DFT results

BaSr3Se3Te (space group Pmmm); DFT-r2SCAN; mean distance from Sr to its 6 nearest neighbours 3.233 Å
orthorhombic ordered Sr$_{0.5}$Ca$_{0.5}$ZrN$_{2}$ (space group #74); DFT-r2SCAN; mean distance from Sr to its 6 nearest neighbours 2.415 Å
monoclinic ordered Ba$_{0.75}$Sr$_{0.25}$CdSbBr (space group #6); DFT-PBEsol; mean distance from Sr to its 6 nearest neighbours 3.200 Å; mean distance from Ba to its 6 nearest neighbours 3.325 Å
monoclinic SrAgO$_{2}$ (space group #12); DFT-r2SCAN; mean distance from Sr to its 6 nearest neighbours 2.549 Å
triclinic ordered Ba$_{0.5}$Sr$_{1.5}$SnTe$_{3}$ (space group #1); DFT-HSE06; mean distance from Sr to its 6 nearest neighbours 3.357 Å
monoclinic ordered Ba$_{0.25}$Sr$_{0.75}$CdSbBr (space group #6); DFT-PBEsol; mean distance from Sr to its 6 nearest neighbours 3.201 Å; mean distance from Ba to its 6 nearest neighbours 3.328 Å
monoclinic Sr$_{2}$ScAgTe$_{4}$ (space group #10); DFT-HSE06; mean distance from Sr to its 6 nearest neighbours 3.305 Å
monoclinic ordered Ba$_{0.5}$Sr$_{0.5}$RuTeO$_{6}$ (space group #5); DFT-HSE06; mean distance from Sr to its 6 nearest neighbours 2.616 Å; mean distance from Ba to its 6 nearest neighbours 2.655 Å
monoclinic Sr$_{2}$Zr$_{3}$O$_{8}$ (space group #12); DFT-HSE06; mean distance from Sr to its 6 nearest neighbours 2.544 Å
Sr2CaPbSe4 (space group P2/m); DFT-r2SCAN; mean distance from Sr to its 6 nearest neighbours 3.119 Å